Relaxed structures from a DFT study of the reaction O-H* + InMe2(dmp) → O-InMe(dmp)* + CH4 (first ligand exchange; dmp = 3-dimethylaminopropyl) on hydroxylated wurtzite ZnO(0001), with 5.6 bridging OH per nm²

They can include metastable forms and reference structures, such as a clean host or a free molecule. Learned potentials proposed many of the starting structures, and made any amorphous part.

A slab (C6H26InNO54Zn48), relaxed in r2SCAN+rVV10 with the first 54 atoms held:
136
Lattice="11.174 0 0 -5.587 9.677 0 0 0 30" pbc="T T F"
H 0.863 1.576 6
H 6.45 1.576 6
H 0.863 4.802 6
H 6.45 4.801 6
H 0.863 8.027 6
H 6.45 8.027 6
O 0.86 1.577 6.964
O 6.447 1.577 6.964
O 3.672 3.197 6.997
O 9.259 3.197 6.997
O 0.86 4.803 6.964
O 6.447 4.803 6.964
O -1.915 6.423 6.997
O 3.672 6.423 6.997
O 0.86 8.028 6.964
O 6.447 8.029 6.964
O -1.915 9.648 6.997
O 3.672 9.649 6.997
Zn 4.475 1.585 7.592
Zn 10.062 1.585 7.592
Zn 1.898 3.19 7.625
Zn 7.486 3.19 7.625
Zn -1.112 4.81 7.592
Zn 4.475 4.81 7.592
Zn -3.689 6.416 7.625
Zn 1.899 6.416 7.625
Zn -1.112 8.036 7.592
Zn 4.475 8.036 7.592
Zn -3.689 9.642 7.625
Zn 1.898 9.642 7.625
O 4.606 1.587 9.586
O 10.193 1.587 9.586
O 1.751 3.179 9.559
O 7.339 3.179 9.559
O -0.981 4.812 9.586
O 4.606 4.812 9.586
O 1.752 6.405 9.559
O 7.339 6.405 9.559
O -0.981 8.038 9.586
O 4.606 8.038 9.586
O -3.836 9.63 9.559
O 1.751 9.63 9.559
Zn 3.638 3.2 10.166
Zn 9.225 3.2 10.166
Zn -1.949 6.425 10.166
Zn 3.638 6.425 10.166
Zn -1.949 9.651 10.166
Zn 3.638 9.651 10.166
Zn 0.864 1.565 10.272
Zn 6.451 1.565 10.272
Zn 0.864 4.791 10.272
Zn 6.451 4.79 10.272
Zn 0.864 8.016 10.272
Zn 6.451 8.016 10.272
O 9.219 0 12.128
O 3.583 3.191 12.131
O 9.165 3.208 12.137
O -2.028 6.42 12.105
O 3.563 6.427 12.14
O -1.973 9.64 12.115
O 0.895 1.55 12.245
O 6.472 1.597 12.22
O 6.45 4.773 12.228
O 0.905 8.032 12.233
O 6.456 8.011 12.218
O 0.881 4.795 12.251
Zn 4.565 1.58 12.698
Zn 10.151 1.624 12.718
Zn -1.053 4.83 12.697
Zn 4.545 4.813 12.698
Zn -1.029 8.009 12.664
Zn 4.55 8.033 12.695
Zn 1.789 3.171 12.931
Zn 7.349 6.39 12.934
Zn -3.766 9.589 12.914
Zn 1.812 9.674 12.888
Zn 7.368 3.188 13.003
Zn 1.767 6.414 12.975
O 4.52 1.573 14.619
O 4.449 4.83 14.624
O -1.079 4.913 14.612
O -1.025 7.948 14.569
O 4.5 8.062 14.626
O -0.99 1.714 14.67
O 7.486 0.054 14.865
O 7.285 6.371 14.9
O -3.702 9.521 14.911
O 1.777 3.122 14.984
O 7.378 3.182 15.007
O 1.714 6.425 15.051
Zn 9.368 0.055 15.294
Zn 3.712 3.178 15.329
Zn 0.811 1.425 15.383
Zn -1.88 3.309 15.405
Zn -1.995 6.471 15.395
Zn 3.673 6.453 15.364
Zn 0.748 8.183 15.385
Zn -1.779 9.577 15.366
Zn 0.676 4.733 15.457
Zn 6.245 1.531 15.619
Zn 6.213 4.789 15.578
Zn 6.259 7.975 15.561
O -0.192 9.522 16.619
O 10.969 0.059 16.663
O 5.235 3.214 16.715
O 5.241 6.453 16.708
O -0.54 3.86 16.881
O -1.493 6.69 17.269
H 8.037 0.674 17.547
H -0.217 3.248 17.548
H -1.182 5.812 17.539
H 10.897 0.074 17.622
H 5.054 3.274 17.657
H 1.48 6.456 17.709
H 5.126 6.506 17.661
H 3.021 8.332 17.858
H 6.996 1.983 18.112
C 7.728 1.238 18.429
In -0.389 8.341 18.361
C 1.408 7.09 18.6
H 8.611 1.765 18.834
C 2.684 7.896 18.808
H -2.955 8.904 18.961
H 3.516 7.264 19.151
N 7.133 0.345 19.412
H 1.243 6.416 19.448
H 3.625 0.607 19.476
C -2.037 9.195 19.476
C 2.505 9.003 19.844
H 3.474 9.472 20.095
H 5.899 1.843 20.187
C 6.626 1.11 20.541
H -2.098 8.847 20.508
H 2.117 8.554 20.764
H 7.427 1.646 21.076
H 6.122 0.443 21.241

A slab (C6H26InNO54Zn48), relaxed in r2SCAN+rVV10 with the first 54 atoms held:
136
Lattice="11.174 0 0 -5.587 9.677 0 0 0 30" pbc="T T F"
H 0.863 1.576 6
H 6.45 1.576 6
H 0.863 4.802 6
H 6.45 4.802 6
H 0.863 8.027 6
H 6.45 8.027 6
O 0.86 1.577 6.964
O 6.447 1.577 6.964
O 3.672 3.197 6.997
O 9.259 3.197 6.997
O 0.86 4.803 6.964
O 6.447 4.803 6.964
O -1.915 6.423 6.997
O 3.672 6.423 6.997
O 0.86 8.028 6.964
O 6.447 8.029 6.964
O -1.915 9.648 6.997
O 3.672 9.648 6.997
Zn 4.475 1.585 7.592
Zn 10.062 1.585 7.592
Zn 1.898 3.19 7.626
Zn 7.486 3.19 7.626
Zn -1.112 4.81 7.592
Zn 4.475 4.81 7.592
Zn -3.688 6.416 7.626
Zn 1.898 6.416 7.626
Zn -1.112 8.036 7.592
Zn 4.475 8.036 7.592
Zn -3.688 9.642 7.626
Zn 1.898 9.642 7.626
O 4.606 1.587 9.586
O 10.193 1.587 9.586
O 1.752 3.179 9.559
O 7.339 3.179 9.559
O -0.981 4.812 9.586
O 4.606 4.812 9.586
O 1.752 6.405 9.559
O 7.339 6.405 9.559
O -0.981 8.038 9.586
O 4.606 8.038 9.586
O -3.836 9.63 9.559
O 1.752 9.63 9.559
Zn 3.638 3.2 10.166
Zn 9.225 3.2 10.166
Zn -1.949 6.425 10.166
Zn 3.638 6.425 10.166
Zn -1.949 9.651 10.166
Zn 3.638 9.651 10.166
Zn 0.864 1.565 10.272
Zn 6.451 1.565 10.272
Zn 0.864 4.791 10.272
Zn 6.451 4.79 10.272
Zn 0.864 8.016 10.272
Zn 6.451 8.016 10.272
O 3.598 3.185 12.123
O 9.175 3.22 12.146
O -2.021 6.412 12.115
O 3.565 6.421 12.141
O -1.987 9.631 12.121
O 3.626 9.666 12.122
O 0.898 1.548 12.225
O 6.476 1.596 12.219
O 6.45 4.771 12.224
O 0.901 8.031 12.236
O 6.461 8.031 12.22
O 0.87 4.799 12.26
Zn 4.565 1.565 12.69
Zn 10.16 1.613 12.689
Zn -1.053 4.836 12.744
Zn 4.546 4.808 12.698
Zn -1.034 8.011 12.675
Zn 4.555 8.03 12.691
Zn 1.797 3.159 12.903
Zn 7.339 6.399 12.911
Zn 1.812 9.673 12.887
Zn 7.371 3.188 12.992
Zn 1.769 6.416 12.973
Zn -3.778 9.615 12.962
O 4.534 1.537 14.608
O 10.179 1.675 14.622
O 4.46 4.811 14.626
O -1.016 7.93 14.587
O 4.504 8.042 14.621
O -1.075 4.922 14.694
O 7.484 0.051 14.867
O 1.82 3.117 14.912
O 7.252 6.374 14.871
O 7.39 3.183 15.001
O -3.732 9.58 14.956
O 1.723 6.421 15.059
Zn 9.371 0.036 15.281
Zn 3.73 3.146 15.308
Zn -1.866 3.255 15.366
Zn 0.732 4.692 15.415
Zn 3.693 6.436 15.357
Zn -2.035 6.477 15.389
Zn 0.754 8.19 15.382
Zn -1.805 9.559 15.382
Zn 0.749 1.519 15.538
Zn 6.246 1.528 15.616
Zn 6.22 4.781 15.561
Zn 6.267 8.005 15.554
O -0.193 9.526 16.625
O 10.921 0.021 16.677
O 5.257 3.176 16.706
O -0.258 3.355 16.711
O 5.271 6.436 16.724
O -2.064 7.123 17.249
H 7.967 0.406 17.532
H 10.801 0.098 17.627
H 5.073 3.187 17.649
H -0.361 3.554 17.647
H 0.808 6.257 17.614
H 2.606 7.932 17.623
H 5.101 6.479 17.669
H -2.908 6.963 17.682
H 7.095 1.759 18.25
In -0.608 8.454 18.38
C 7.773 0.93 18.469
C 0.921 6.886 18.504
C 2.319 7.484 18.586
H 8.724 1.341 18.849
H 3.084 6.72 18.789
H -3.033 9.398 19.147
N 7.154 0.026 19.427
H 0.73 6.24 19.368
H 3.773 0.945 19.522
C -2.041 9.555 19.577
C 2.421 8.538 19.686
H 3.468 8.857 19.833
H 6.187 1.583 20.431
H 2.086 8.087 20.625
H -2.065 9.259 20.626
C 6.838 0.737 20.658
H 7.741 1.118 21.162
H 6.308 0.074 21.342

A slab (C6H26InNO54Zn48), relaxed in r2SCAN+rVV10 with the first 54 atoms held:
136
Lattice="11.174 0 0 -5.587 9.677 0 0 0 30" pbc="T T F"
H 0.863 1.576 6
H 6.45 1.576 6
H 0.863 4.802 6
H 6.45 4.802 6
H 0.863 8.027 6
H 6.45 8.027 6
O 0.86 1.577 6.964
O 6.447 1.577 6.964
O 3.672 3.197 6.997
O 9.259 3.197 6.997
O 0.86 4.803 6.964
O 6.447 4.803 6.964
O -1.915 6.423 6.997
O 3.672 6.423 6.997
O 0.86 8.029 6.964
O 6.447 8.029 6.964
O -1.915 9.648 6.997
O 3.672 9.649 6.997
Zn 4.475 1.585 7.592
Zn 10.062 1.585 7.592
Zn 1.898 3.19 7.626
Zn 7.486 3.19 7.626
Zn -1.112 4.81 7.592
Zn 4.475 4.81 7.592
Zn -3.688 6.416 7.626
Zn 1.899 6.416 7.626
Zn -1.112 8.036 7.592
Zn 4.475 8.036 7.592
Zn -3.688 9.642 7.626
Zn 1.898 9.642 7.626
O 4.606 1.587 9.586
O 10.193 1.587 9.586
O 1.752 3.179 9.559
O 7.339 3.179 9.559
O -0.981 4.812 9.586
O 4.606 4.812 9.586
O 1.752 6.405 9.559
O 7.339 6.405 9.559
O -0.981 8.038 9.586
O 4.606 8.038 9.586
O -3.835 9.631 9.559
O 1.752 9.631 9.559
Zn 3.638 3.2 10.166
Zn 9.225 3.2 10.166
Zn -1.949 6.425 10.166
Zn 3.638 6.425 10.166
Zn -1.949 9.651 10.166
Zn 3.638 9.651 10.166
Zn 0.864 1.565 10.272
Zn 6.451 1.565 10.272
Zn 0.864 4.791 10.272
Zn 6.451 4.791 10.272
Zn 0.864 8.016 10.272
Zn 6.451 8.016 10.272
O 3.556 3.194 12.108
O 9.146 3.181 12.141
O -2 6.421 12.131
O 3.586 6.406 12.132
O 3.621 9.608 12.131
O -1.974 9.656 12.115
O 0.861 1.592 12.218
O 6.494 1.565 12.239
O 0.86 4.83 12.223
O 0.889 8.005 12.217
O 6.483 8.05 12.244
O 6.477 4.804 12.253
Zn 4.561 1.608 12.666
Zn 10.128 1.573 12.697
Zn -1.043 4.794 12.695
Zn 4.54 4.785 12.684
Zn -1.017 8.036 12.683
Zn 4.565 7.992 12.722
Zn 1.816 0.014 12.908
Zn 1.751 3.215 12.929
Zn 7.381 6.433 12.933
Zn 1.806 9.597 12.911
Zn 7.352 3.181 12.983
Zn 1.787 6.413 12.995
O 10.068 1.535 14.628
O 4.566 1.681 14.576
O 4.533 4.703 14.601
O -1.14 4.766 14.621
O -1.055 8.06 14.601
O 4.607 7.899 14.673
O 1.879 0.094 14.904
O 1.68 3.238 14.899
O 1.874 9.533 14.897
O 1.82 6.411 14.98
O 7.385 6.492 14.988
O 7.297 3.17 15.077
Zn 3.807 0.04 15.325
Zn -1.839 6.44 15.31
Zn 3.761 9.542 15.313
Zn 6.328 1.418 15.427
Zn 3.576 3.167 15.351
Zn 9.258 3.151 15.365
Zn 6.286 4.879 15.445
Zn 3.721 6.299 15.395
Zn 6.406 8.186 15.389
Zn 0.656 1.629 15.551
Zn 0.627 4.838 15.59
Zn 0.654 8.049 15.655
O 5.358 0.128 16.655
O -0.362 3.144 16.722
O -0.287 6.426 16.664
O 5.37 9.549 16.66
O 5.064 5.732 16.884
O 4.05 3.024 17.256
H -2.318 8.268 17.41
H 4.437 3.882 17.498
H -0.642 6.393 17.583
H 5.372 6.351 17.553
H 5.325 9.557 17.62
H -0.444 3.091 17.678
H -3.373 5.96 17.77
H 2.076 0.802 18.002
In 4.698 1.246 18.323
H -3.844 8.08 18.274
H -2.587 4.504 18.388
C -2.816 8.461 18.372
H 7.252 2.092 18.605
C -2.902 5.517 18.65
C 2.761 0.279 18.679
N -1.74 6.297 19.051
C 6.468 1.957 19.355
H 7.515 5.444 19.449
C -2.084 7.666 19.443
H 2.395 0.462 19.695
H -1.141 8.174 19.677
H 6.279 2.917 19.837
H -0.702 4.637 19.787
H 6.825 1.252 20.105
C -1.018 5.627 20.121
H -0.128 6.204 20.379
H -2.684 7.664 20.373
H -1.632 5.507 21.028

A slab (C6H26InNO54Zn48), relaxed in r2SCAN+rVV10 with the first 54 atoms held:
136
Lattice="11.174 0 0 -5.587 9.677 0 0 0 30" pbc="T T F"
H 0.863 1.576 6
H 6.45 1.576 6
H 0.863 4.802 6
H 6.45 4.802 6
H 0.863 8.027 6
H 6.45 8.027 6
O 0.86 1.577 6.964
O 6.447 1.577 6.964
O 3.672 3.197 6.997
O 9.259 3.197 6.997
O 0.86 4.803 6.964
O 6.447 4.803 6.964
O -1.915 6.423 6.997
O 3.672 6.423 6.997
O 0.86 8.029 6.964
O 6.447 8.029 6.964
O -1.915 9.648 6.997
O 3.672 9.649 6.997
Zn 4.475 1.585 7.592
Zn 10.062 1.585 7.592
Zn 1.898 3.19 7.626
Zn 7.486 3.19 7.626
Zn -1.112 4.81 7.592
Zn 4.475 4.81 7.592
Zn -3.688 6.416 7.626
Zn 1.899 6.416 7.626
Zn -1.112 8.036 7.592
Zn 4.475 8.036 7.592
Zn -3.688 9.642 7.626
Zn 1.898 9.642 7.626
O 4.606 1.587 9.586
O 10.193 1.587 9.586
O 1.752 3.179 9.559
O 7.339 3.179 9.559
O -0.981 4.812 9.586
O 4.606 4.812 9.586
O 1.752 6.405 9.559
O 7.339 6.405 9.559
O -0.981 8.038 9.586
O 4.606 8.038 9.586
O -3.835 9.631 9.559
O 1.752 9.631 9.559
Zn 3.638 3.2 10.166
Zn 9.225 3.2 10.166
Zn -1.949 6.425 10.166
Zn 3.638 6.425 10.166
Zn -1.949 9.651 10.166
Zn 3.638 9.651 10.166
Zn 0.864 1.565 10.272
Zn 6.451 1.565 10.272
Zn 0.864 4.791 10.272
Zn 6.451 4.791 10.272
Zn 0.864 8.016 10.272
Zn 6.451 8.016 10.272
O 3.566 3.201 12.146
O 9.145 3.192 12.106
O -1.968 6.41 12.111
O 3.625 6.449 12.13
O -1.999 9.641 12.129
O 3.579 9.653 12.136
O 6.449 1.546 12.229
O 0.91 4.814 12.237
O 6.443 4.785 12.216
O 0.896 8.049 12.222
O 6.474 8.002 12.243
O 0.887 1.574 12.251
Zn 4.545 1.586 12.702
Zn 10.123 1.597 12.683
Zn -1.023 4.779 12.659
Zn 4.541 4.814 12.717
Zn -1.013 8.029 12.684
Zn 4.557 8.066 12.73
Zn 7.341 3.168 12.925
Zn 7.406 6.361 12.894
Zn 1.816 6.454 12.913
Zn -3.796 9.619 12.919
Zn 1.77 3.196 12.975
Zn 1.785 9.642 13.007
O 4.45 1.59 14.632
O 10.107 1.667 14.599
O -1.022 4.703 14.568
O 4.479 4.844 14.647
O -1.046 8.01 14.601
O 4.591 8.153 14.681
O 7.276 3.157 14.893
O 7.479 6.289 14.878
O 1.886 6.516 14.9
O -3.799 9.559 14.967
O 1.802 9.655 15.011
O 1.716 3.207 15.065
Zn 9.17 3.217 15.348
Zn -1.786 6.348 15.332
Zn -1.867 9.604 15.318
Zn 9.312 0.073 15.409
Zn 0.703 1.508 15.425
Zn 3.677 3.221 15.366
Zn 0.737 4.961 15.407
Zn 3.768 6.514 15.381
Zn 6.405 7.862 15.358
Zn 6.216 1.562 15.578
Zn 6.252 4.754 15.566
Zn 0.663 7.989 15.63
O -0.253 6.257 16.638
O 5.443 6.474 16.637
O 5.247 3.189 16.714
O -0.345 9.6 16.71
O 10.712 0.65 16.876
O -1.481 3.317 17.241
H -1.078 2.46 17.457
H 2.369 5.349 17.524
H 5.495 9.672 17.475
H 5.303 6.558 17.584
H 5.153 3.218 17.67
H -0.512 9.583 17.656
H -3.323 6.054 18.022
H 1.773 9.286 17.954
In -0.811 5.082 18.316
H 8.957 0.182 18.452
H 1.106 7.172 18.461
C 2.27 5.401 18.619
N 3.075 7.788 18.634
C 2.57 9.156 18.689
H 1.311 3.459 18.759
C -2.729 5.888 18.927
H 3.237 5.071 19.025
C 2.009 6.853 18.992
C 1.147 4.485 19.103
H 5.014 8.325 19.232
H 4.584 6.636 19.548
H -2.626 6.838 19.454
C 4.205 7.659 19.541
H 7.91 5.183 19.565
H 2.169 9.407 19.689
H 1.79 6.918 20.078
H 1.131 4.453 20.196
H 3.932 7.919 20.58

A slab (C6H26InNO54Zn48), relaxed in r2SCAN+rVV10 with the first 54 atoms held:
136
Lattice="11.174 0 0 -5.587 9.677 0 0 0 30" pbc="T T F"
H 0.863 1.576 6
H 6.45 1.576 6
H 0.863 4.802 6
H 6.45 4.801 6
H 0.863 8.027 6
H 6.45 8.027 6
O 0.86 1.577 6.964
O 6.447 1.577 6.964
O 3.672 3.197 6.997
O 9.259 3.197 6.997
O 0.86 4.803 6.964
O 6.447 4.803 6.964
O -1.915 6.423 6.997
O 3.672 6.423 6.997
O 0.86 8.028 6.964
O 6.447 8.029 6.964
O -1.915 9.648 6.997
O 3.672 9.649 6.997
Zn 4.475 1.585 7.592
Zn 10.062 1.585 7.592
Zn 1.898 3.19 7.625
Zn 7.486 3.19 7.625
Zn -1.112 4.81 7.592
Zn 4.475 4.81 7.592
Zn -3.689 6.416 7.625
Zn 1.899 6.416 7.625
Zn -1.112 8.036 7.592
Zn 4.475 8.036 7.592
Zn -3.689 9.642 7.625
Zn 1.898 9.642 7.625
O 4.606 1.587 9.586
O 10.193 1.587 9.586
O 1.751 3.179 9.559
O 7.339 3.179 9.559
O -0.981 4.812 9.586
O 4.606 4.812 9.586
O 1.752 6.405 9.559
O 7.339 6.405 9.559
O -0.981 8.038 9.586
O 4.606 8.038 9.586
O -3.836 9.63 9.559
O 1.751 9.63 9.559
Zn 3.638 3.2 10.166
Zn 9.225 3.2 10.166
Zn -1.949 6.425 10.166
Zn 3.638 6.425 10.166
Zn -1.949 9.651 10.166
Zn 3.638 9.651 10.166
Zn 0.864 1.565 10.272
Zn 6.451 1.565 10.272
Zn 0.864 4.791 10.272
Zn 6.451 4.79 10.272
Zn 0.864 8.016 10.272
Zn 6.451 8.016 10.272
O 3.598 3.185 12.123
O 9.175 3.218 12.145
O -2.024 6.414 12.116
O 3.565 6.426 12.137
O -1.986 9.633 12.123
O 3.628 9.666 12.12
O 0.899 1.545 12.227
O 6.473 1.596 12.219
O 6.453 4.774 12.226
O 0.897 8.031 12.234
O 6.463 8.029 12.223
O 0.87 4.795 12.256
Zn 4.564 1.566 12.698
Zn 10.161 1.612 12.692
Zn -1.054 4.836 12.738
Zn 4.546 4.811 12.69
Zn -1.036 8.012 12.68
Zn 4.557 8.032 12.694
Zn 1.796 3.159 12.904
Zn 7.34 6.399 12.924
Zn 1.814 9.671 12.879
Zn 7.371 3.186 12.991
Zn 1.77 6.415 12.966
Zn -3.776 9.613 12.965
O 4.536 1.548 14.619
O 10.179 1.674 14.626
O 4.456 4.824 14.614
O -1.019 7.935 14.593
O 4.503 8.049 14.623
O -1.078 4.921 14.685
O 7.485 0.047 14.857
O 1.817 3.118 14.915
O 7.254 6.375 14.892
O 7.389 3.175 15
O 1.719 6.42 15.036
O -3.726 9.576 14.962
Zn 9.364 0.039 15.292
Zn 3.729 3.161 15.305
Zn -1.866 3.257 15.366
Zn 0.728 4.699 15.412
Zn 3.681 6.443 15.358
Zn -2.028 6.476 15.398
Zn 0.761 8.187 15.374
Zn -1.798 9.565 15.396
Zn 0.751 1.516 15.529
Zn 6.257 1.52 15.602
Zn 6.213 4.781 15.558
Zn 6.259 8.007 15.561
O -0.186 9.535 16.63
O 10.922 0.031 16.682
O 5.254 3.222 16.703
O -0.267 3.37 16.715
O 5.235 6.45 16.73
O -1.942 7.053 17.279
H 10.829 0.102 17.636
H 5.067 3.337 17.639
H -0.385 3.588 17.645
H 5.063 6.473 17.675
H 0.851 5.99 17.776
H -2.765 6.916 17.756
H 2.091 7.255 17.888
H 7.01 1.787 17.968
H 8.253 0.525 18.09
C 1.178 6.863 18.348
In -0.423 8.358 18.354
C 7.614 1.202 18.664
H 3.169 0.28 19.174
H 8.259 1.896 19.23
H 5.306 1.908 19.361
H 1.424 6.532 19.36
N 6.741 0.433 19.539
C -1.766 9.322 19.784
H 2.691 8.782 20.018
C 5.724 1.288 20.161
H -2.409 8.595 20.285
C 1.95 9.397 20.53
C 4.586 0.493 20.798
H 6.19 1.964 20.899
H 1.319 8.737 21.124
H 8.059 0.415 21.208
H 3.932 1.219 21.298
H -0.602 9.539 21.598
